Relaxed structures from a DFT study of the reaction InMe3 → InMe2* + Me* (dissociative adsorption) on bare Ta(110)

They can include metastable forms and reference structures, such as a clean host or a free molecule. Learned potentials proposed many of the starting structures, and made any amorphous part.

A slab (C3H9InTa64), relaxed in r2SCAN+rVV10 with the first 32 atoms held:
77
Lattice="11.4097 0 0 -3.8032 10.7572 0 0 0 25" pbc="T T F"
Ta 0.951 1.345 6
Ta 3.803 1.345 6
Ta 6.656 1.345 6
Ta 9.508 1.345 6
Ta 0 4.034 6
Ta 2.852 4.034 6
Ta 5.705 4.034 6
Ta 8.557 4.034 6
Ta -0.951 6.723 6
Ta 1.902 6.723 6
Ta 4.754 6.723 6
Ta 7.606 6.723 6
Ta -1.902 9.412 6
Ta 0.951 9.412 6
Ta 3.803 9.412 6
Ta 6.656 9.412 6
Ta 0 0 8.329
Ta 2.852 0 8.329
Ta 5.705 0 8.329
Ta 8.557 0 8.329
Ta -0.951 2.689 8.329
Ta 1.902 2.689 8.329
Ta 4.754 2.689 8.329
Ta 7.606 2.689 8.329
Ta -1.902 5.379 8.329
Ta 0.951 5.379 8.329
Ta 3.803 5.379 8.329
Ta 6.656 5.379 8.329
Ta -2.852 8.068 8.329
Ta 0 8.068 8.329
Ta 2.852 8.068 8.329
Ta 5.705 8.068 8.329
Ta 0.945 1.343 10.631
Ta 6.652 1.349 10.643
Ta 9.508 1.337 10.627
Ta 8.549 4.035 10.641
Ta 7.618 6.728 10.648
Ta -1.895 9.415 10.65
Ta 0.961 9.404 10.648
Ta 3.82 9.425 10.595
Ta 6.654 9.404 10.636
Ta 3.798 1.353 10.653
Ta 0.009 4.036 10.682
Ta 5.706 4.035 10.664
Ta 2.86 4.054 10.677
Ta -0.944 6.729 10.654
Ta 1.908 6.709 10.672
Ta 4.752 6.728 10.659
Ta 1.891 2.734 12.815
Ta 10.449 2.651 12.849
Ta 2.877 8.121 12.823
Ta 2.849 0.018 12.893
Ta 5.7 0.006 12.901
Ta 4.818 2.637 12.875
Ta 7.647 2.653 12.895
Ta 6.709 5.371 12.866
Ta 9.491 5.409 12.85
Ta 0.003 8.092 12.899
Ta 5.698 8.056 12.892
Ta 8.538 8.106 12.899
Ta 4.761 10.737 12.879
Ta 7.605 10.756 12.876
Ta 0.924 5.405 13.236
Ta 3.837 5.429 13.197
H 4.753 4.429 14.851
H -0.378 4.815 14.886
C 3.991 5.064 15.429
In 2.326 6.935 15.36
C 0.538 5.192 15.451
H 0.948 4.299 15.931
H 3.395 4.341 15.99
H 4.623 5.625 16.122
H 0.098 5.829 16.222
C 2.365 7.395 17.46
H 1.491 7.989 17.722
H 3.264 7.966 17.686
H 2.365 6.472 18.041

A slab (C3H9InTa64), relaxed in r2SCAN+rVV10 with the first 32 atoms held:
77
Lattice="11.4097 0 0 -3.8032 10.7572 0 0 0 25" pbc="T T F"
Ta 0.951 1.345 6
Ta 3.803 1.345 6
Ta 6.656 1.345 6
Ta 9.508 1.345 6
Ta 0 4.034 6
Ta 2.852 4.034 6
Ta 5.705 4.034 6
Ta 8.557 4.034 6
Ta -0.951 6.723 6
Ta 1.902 6.723 6
Ta 4.754 6.723 6
Ta 7.606 6.723 6
Ta -1.902 9.412 6
Ta 0.951 9.412 6
Ta 3.803 9.412 6
Ta 6.656 9.412 6
Ta 0 0 8.329
Ta 2.852 0 8.329
Ta 5.705 0 8.329
Ta 8.557 0 8.329
Ta -0.951 2.689 8.329
Ta 1.902 2.689 8.329
Ta 4.754 2.689 8.329
Ta 7.606 2.689 8.329
Ta -1.902 5.379 8.329
Ta 0.951 5.379 8.329
Ta 3.803 5.379 8.329
Ta 6.656 5.379 8.329
Ta -2.852 8.068 8.329
Ta 0 8.068 8.329
Ta 2.852 8.068 8.329
Ta 5.705 8.068 8.329
Ta 0.947 1.343 10.634
Ta 3.796 1.35 10.646
Ta 9.512 1.345 10.633
Ta 0.001 4.033 10.643
Ta 2.853 4.039 10.635
Ta 5.701 4.031 10.644
Ta -0.957 6.725 10.65
Ta 1.903 6.718 10.63
Ta -1.9 9.416 10.645
Ta 6.658 1.341 10.651
Ta 8.553 4.038 10.65
Ta 4.759 6.728 10.673
Ta 7.611 6.72 10.658
Ta 0.955 9.41 10.652
Ta 3.809 9.41 10.68
Ta 6.652 9.406 10.675
Ta 7.602 10.753 12.845
Ta 2.835 0.014 12.899
Ta 5.669 0.024 12.884
Ta 8.552 0.039 12.91
Ta 1.897 2.691 12.874
Ta 4.733 2.701 12.898
Ta 7.595 2.699 12.885
Ta 10.455 2.673 12.879
Ta -1.851 5.343 12.893
Ta 6.688 5.348 12.867
Ta 0.966 5.387 12.879
Ta 3.808 5.388 12.85
Ta -2.814 8.044 12.866
Ta -0.015 8.073 12.885
Ta 2.814 8.056 12.902
Ta 5.7 8.063 13.24
H 6.689 7.354 15.016
C 5.838 8 15.433
In 3.649 9.513 15.359
H 9.313 0.728 16.043
H 6.34 8.758 16.036
H 2.432 7.113 16.099
H 5.278 7.319 16.077
C 8.429 0.323 16.534
C 2.52 8.089 16.576
H 7.719 1.133 16.702
H 1.52 8.487 16.747
H 3.044 7.988 17.528
H 4.908 10.634 17.489

A slab (C3H9InTa64), relaxed in r2SCAN+rVV10 with the first 32 atoms held:
77
Lattice="11.4097 0 0 -3.8032 10.7572 0 0 0 25" pbc="T T F"
Ta 0.951 1.345 6
Ta 3.803 1.345 6
Ta 6.656 1.345 6
Ta 9.508 1.345 6
Ta 0 4.034 6
Ta 2.852 4.034 6
Ta 5.705 4.034 6
Ta 8.557 4.034 6
Ta -0.951 6.723 6
Ta 1.902 6.723 6
Ta 4.754 6.723 6
Ta 7.606 6.723 6
Ta -1.902 9.412 6
Ta 0.951 9.412 6
Ta 3.803 9.412 6
Ta 6.656 9.412 6
Ta 0 0 8.329
Ta 2.852 0 8.329
Ta 5.705 0 8.329
Ta 8.557 0 8.329
Ta -0.951 2.689 8.329
Ta 1.902 2.689 8.329
Ta 4.754 2.689 8.329
Ta 7.606 2.689 8.329
Ta -1.902 5.379 8.329
Ta 0.951 5.379 8.329
Ta 3.803 5.379 8.329
Ta 6.656 5.379 8.329
Ta -2.852 8.068 8.329
Ta 0 8.068 8.329
Ta 2.852 8.068 8.329
Ta 5.705 8.068 8.329
Ta 3.807 1.349 10.643
Ta 6.655 1.339 10.636
Ta 9.507 1.345 10.643
Ta -0.003 4.035 10.635
Ta 5.712 4.028 10.645
Ta 8.561 4.035 10.634
Ta 7.606 6.72 10.646
Ta 3.803 9.419 10.627
Ta 6.661 9.41 10.65
Ta 0.956 1.341 10.65
Ta 2.85 4.038 10.652
Ta -0.947 6.731 10.676
Ta 1.895 6.725 10.678
Ta 4.75 6.726 10.652
Ta -1.907 9.416 10.657
Ta 0.946 9.408 10.672
Ta -1.897 5.384 12.845
Ta 2.821 0.034 12.865
Ta 11.359 0.035 12.893
Ta -0.947 2.705 12.877
Ta 1.914 2.681 12.887
Ta 4.776 2.677 12.898
Ta 7.611 2.686 12.874
Ta 0.956 5.34 12.916
Ta 3.839 5.355 12.886
Ta 6.672 5.363 12.898
Ta 2.892 8.082 12.895
Ta 5.72 8.062 12.888
Ta 8.518 8.095 12.866
Ta 1.898 10.746 12.853
Ta 4.737 10.748 12.881
Ta 0.008 8.075 13.238
H -0.992 8.772 15.011
In 2.065 6.627 15.362
C -0.143 8.124 15.429
H 0.218 4.606 15.979
H -0.646 7.363 16.028
H 0.416 8.802 16.077
H 3.249 9.017 16.153
C 1.07 5.042 16.501
C 3.164 8.035 16.617
H 1.792 4.253 16.713
H 4.165 7.641 16.791
H 0.731 5.493 17.436
H 2.632 8.12 17.567

A slab (C3H9InTa64), relaxed in r2SCAN+rVV10 with the first 32 atoms held:
77
Lattice="11.4097 0 0 -3.8032 10.7572 0 0 0 25" pbc="T T F"
Ta 0.951 1.345 6
Ta 3.803 1.345 6
Ta 6.656 1.345 6
Ta 9.508 1.345 6
Ta 0 4.034 6
Ta 2.852 4.034 6
Ta 5.705 4.034 6
Ta 8.557 4.034 6
Ta -0.951 6.723 6
Ta 1.902 6.723 6
Ta 4.754 6.723 6
Ta 7.606 6.723 6
Ta -1.902 9.412 6
Ta 0.951 9.412 6
Ta 3.803 9.412 6
Ta 6.656 9.412 6
Ta 0 0 8.329
Ta 2.852 0 8.329
Ta 5.705 0 8.329
Ta 8.557 0 8.329
Ta -0.951 2.689 8.329
Ta 1.902 2.689 8.329
Ta 4.754 2.689 8.329
Ta 7.606 2.689 8.329
Ta -1.902 5.379 8.329
Ta 0.951 5.379 8.329
Ta 3.803 5.379 8.329
Ta 6.656 5.379 8.329
Ta -2.852 8.068 8.329
Ta 0 8.068 8.329
Ta 2.852 8.068 8.329
Ta 5.705 8.068 8.329
Ta 9.513 1.347 10.625
Ta 0.005 4.033 10.633
Ta 2.858 4.022 10.648
Ta 5.705 4.04 10.642
Ta 8.561 4.04 10.63
Ta -0.957 6.712 10.607
Ta 1.892 6.726 10.649
Ta 7.602 6.733 10.643
Ta -1.913 9.407 10.637
Ta 0.95 1.343 10.658
Ta 3.798 1.347 10.651
Ta 6.652 1.341 10.684
Ta 4.751 6.725 10.673
Ta 0.945 9.428 10.686
Ta 3.798 9.41 10.661
Ta 6.648 9.418 10.652
Ta 4.754 10.756 12.827
Ta 1.89 2.722 12.899
Ta 4.736 2.693 12.856
Ta 7.614 2.708 12.851
Ta 10.453 2.692 12.876
Ta -1.874 5.387 12.882
Ta 0.936 5.382 12.888
Ta 3.814 5.38 12.93
Ta 6.712 5.354 12.868
Ta -0.034 8.032 12.854
Ta 5.714 8.023 12.942
Ta 2.785 8.104 12.945
Ta 8.539 8.086 12.908
Ta -0.996 10.743 12.889
Ta 7.577 10.752 12.907
Ta 5.683 0.004 13.277
C 4.187 7.124 14.619
H 6.941 0.625 14.952
H 4.103 6.126 15.106
H 5.126 7.523 15.077
H 3.381 7.719 15.114
In 0.299 9.368 15.333
C 6.026 0.22 15.496
H 5.601 1.086 16.009
H 2.647 10.302 16.244
C 0.144 9.106 17.464
H -0.691 8.447 17.693
H 1.065 8.669 17.85
H -0.017 10.075 17.937

A slab (C3H9InTa64), relaxed in r2SCAN+rVV10 with the first 32 atoms held:
77
Lattice="11.4097 0 0 -3.8032 10.7572 0 0 0 25" pbc="T T F"
Ta 0.951 1.345 6
Ta 3.803 1.345 6
Ta 6.656 1.345 6
Ta 9.508 1.345 6
Ta 0 4.034 6
Ta 2.852 4.034 6
Ta 5.705 4.034 6
Ta 8.557 4.034 6
Ta -0.951 6.723 6
Ta 1.902 6.723 6
Ta 4.754 6.723 6
Ta 7.606 6.723 6
Ta -1.902 9.412 6
Ta 0.951 9.412 6
Ta 3.803 9.412 6
Ta 6.656 9.412 6
Ta 0 0 8.329
Ta 2.852 0 8.329
Ta 5.705 0 8.329
Ta 8.557 0 8.329
Ta -0.951 2.689 8.329
Ta 1.902 2.689 8.329
Ta 4.754 2.689 8.329
Ta 7.606 2.689 8.329
Ta -1.902 5.379 8.329
Ta 0.951 5.379 8.329
Ta 3.803 5.379 8.329
Ta 6.656 5.379 8.329
Ta -2.852 8.068 8.329
Ta 0 8.068 8.329
Ta 2.852 8.068 8.329
Ta 5.705 8.068 8.329
Ta 9.514 1.347 10.625
Ta 0.004 4.032 10.634
Ta 2.858 4.022 10.648
Ta 5.705 4.039 10.642
Ta 8.56 4.039 10.63
Ta -0.956 6.712 10.609
Ta 1.892 6.726 10.648
Ta 7.602 6.732 10.644
Ta -1.914 9.407 10.637
Ta 0.95 1.343 10.657
Ta 3.799 1.347 10.65
Ta 6.652 1.341 10.683
Ta 4.75 6.725 10.674
Ta 0.945 9.428 10.686
Ta 3.798 9.41 10.661
Ta 6.649 9.417 10.653
Ta 4.757 10.755 12.828
Ta 1.891 2.719 12.898
Ta 4.737 2.692 12.858
Ta 7.614 2.707 12.852
Ta 10.454 2.691 12.877
Ta -1.875 5.385 12.882
Ta 0.935 5.382 12.887
Ta 3.813 5.38 12.931
Ta 6.711 5.353 12.869
Ta -0.033 8.034 12.855
Ta 5.714 8.022 12.943
Ta 2.787 8.103 12.942
Ta 8.54 8.084 12.907
Ta -0.993 10.743 12.889
Ta 7.579 10.75 12.906
Ta 5.684 0.004 13.275
C 4.185 7.127 14.62
H 6.951 0.617 14.95
H 4.1 6.129 15.108
H 5.125 7.524 15.078
H 3.38 7.722 15.114
In 0.281 9.395 15.334
C 6.038 0.21 15.497
H 5.621 1.076 16.018
H 2.661 10.286 16.238
C 0.135 9.101 17.461
H -0.829 8.657 17.701
H 0.93 8.431 17.792
H 0.235 10.057 17.974

A slab (C3H9InTa64), relaxed in r2SCAN+rVV10 with the first 32 atoms held:
77
Lattice="11.4097 0 0 -3.8032 10.7572 0 0 0 25" pbc="T T F"
Ta 0.951 1.345 6
Ta 3.803 1.345 6
Ta 6.656 1.345 6
Ta 9.508 1.345 6
Ta 0 4.034 6
Ta 2.852 4.034 6
Ta 5.705 4.034 6
Ta 8.557 4.034 6
Ta -0.951 6.723 6
Ta 1.902 6.723 6
Ta 4.754 6.723 6
Ta 7.606 6.723 6
Ta -1.902 9.412 6
Ta 0.951 9.412 6
Ta 3.803 9.412 6
Ta 6.656 9.412 6
Ta 0 0 8.329
Ta 2.852 0 8.329
Ta 5.705 0 8.329
Ta 8.557 0 8.329
Ta -0.951 2.689 8.329
Ta 1.902 2.689 8.329
Ta 4.754 2.689 8.329
Ta 7.606 2.689 8.329
Ta -1.902 5.379 8.329
Ta 0.951 5.379 8.329
Ta 3.803 5.379 8.329
Ta 6.656 5.379 8.329
Ta -2.852 8.068 8.329
Ta 0 8.068 8.329
Ta 2.852 8.068 8.329
Ta 5.705 8.068 8.329
Ta 0.962 1.343 10.644
Ta 6.656 1.35 10.625
Ta 9.512 1.35 10.631
Ta -0.009 4.024 10.605
Ta 2.851 4.021 10.637
Ta 8.554 4.038 10.633
Ta -0.945 6.715 10.649
Ta 7.594 6.724 10.648
Ta 6.661 9.414 10.642
Ta 3.811 1.339 10.652
Ta 5.703 4.033 10.657
Ta 1.918 6.722 10.686
Ta 4.757 6.718 10.651
Ta -1.899 9.41 10.673
Ta 0.951 9.406 10.662
Ta 3.801 9.407 10.684
Ta 1.902 10.754 12.829
Ta 8.571 0.014 12.851
Ta 11.367 0.046 12.868
Ta -0.952 2.72 12.882
Ta 1.926 2.677 12.909
Ta 4.759 2.661 12.905
Ta 7.611 2.685 12.876
Ta 0.927 5.33 12.853
Ta 3.804 5.334 12.892
Ta -1.895 5.367 12.889
Ta 6.689 5.377 12.898
Ta 0.059 8.016 12.945
Ta -2.855 8.08 12.929
Ta 5.715 8.052 12.855
Ta -0.996 10.751 12.941
Ta 2.865 8.047 13.278
C -1.336 9.012 14.617
H 3.077 9.427 14.953
H -0.505 8.449 15.109
H -2.248 8.6 15.106
H -1.27 10.029 15.077
In 2.027 6.123 15.333
C 2.957 8.437 15.503
H 3.905 8.293 16.027
H 2.179 8.649 16.241
C 1.832 5.866 17.461
H 1.357 4.91 17.671
H 2.821 5.888 17.92
H 1.227 6.67 17.879

A slab (C3H9InTa64), relaxed in r2SCAN+rVV10 with the first 32 atoms held:
77
Lattice="11.4097 0 0 -3.8032 10.7572 0 0 0 25" pbc="T T F"
Ta 0.951 1.345 6
Ta 3.803 1.345 6
Ta 6.656 1.345 6
Ta 9.508 1.345 6
Ta 0 4.034 6
Ta 2.852 4.034 6
Ta 5.705 4.034 6
Ta 8.557 4.034 6
Ta -0.951 6.723 6
Ta 1.902 6.723 6
Ta 4.754 6.723 6
Ta 7.606 6.723 6
Ta -1.902 9.412 6
Ta 0.951 9.412 6
Ta 3.803 9.412 6
Ta 6.656 9.412 6
Ta 0 0 8.329
Ta 2.852 0 8.329
Ta 5.705 0 8.329
Ta 8.557 0 8.329
Ta -0.951 2.689 8.329
Ta 1.902 2.689 8.329
Ta 4.754 2.689 8.329
Ta 7.606 2.689 8.329
Ta -1.902 5.379 8.329
Ta 0.951 5.379 8.329
Ta 3.803 5.379 8.329
Ta 6.656 5.379 8.329
Ta -2.852 8.068 8.329
Ta 0 8.068 8.329
Ta 2.852 8.068 8.329
Ta 5.705 8.068 8.329
Ta 0.948 1.34 10.631
Ta 3.804 1.339 10.642
Ta 9.503 1.346 10.633
Ta 6.65 1.356 10.648
Ta -0.005 4.033 10.625
Ta 7.618 6.729 10.638
Ta -1.898 9.403 10.644
Ta 3.813 9.41 10.65
Ta 6.661 9.424 10.606
Ta 2.857 4.039 10.682
Ta 5.71 4.033 10.651
Ta 8.558 4.036 10.657
Ta -0.944 6.718 10.653
Ta 1.907 6.726 10.662
Ta 4.76 6.709 10.687
Ta 0.954 9.411 10.673
Ta 1.895 2.676 12.85
Ta 0.952 5.382 12.828
Ta 2.795 0.028 12.868
Ta -0.945 2.688 12.875
Ta 4.773 2.687 12.856
Ta 7.62 2.658 12.898
Ta -1.874 5.384 12.908
Ta 6.7 5.391 12.89
Ta -2.835 8.049 12.909
Ta 2.92 8.031 12.945
Ta -0.011 8.115 12.942
Ta 5.74 8.105 12.855
Ta 7.577 10.748 12.881
Ta 1.888 10.756 12.93
Ta 4.768 10.754 12.889
Ta 3.824 5.373 13.279
C 1.518 9.012 14.618
H 2.571 4.758 14.956
H 2.326 8.417 15.109
H 0.581 8.61 15.078
H 1.602 10.009 15.107
In 5.38 6.786 15.335
C 3.488 5.155 15.502
H 3.915 4.283 16.003
H 3.063 5.818 16.261
C 5.557 7.05 17.464
H 6.365 7.746 17.68
H 5.77 6.089 17.932
H 4.624 7.445 17.867
